formula, symmetry, functional, result
Pb4MnSb3O13, "Cm, No. 8", r2SCAN+U, distance to the convex hull 0.0 meV per atom; ρ_calc 8.32 g/cm3; formation energy per atom including spin-orbit coupling -1.584 eV/atom
Hf2Ge, I4/mcm, DFT-r2SCAN, elastic tensor component C11 266 GPa; elastic tensor component C12 83.8 GPa; elastic tensor component C13 74.7 GPa; elastic tensor component C33 276 GPa; elastic tensor component C44 118 GPa; elastic tensor component C66 87.0 GPa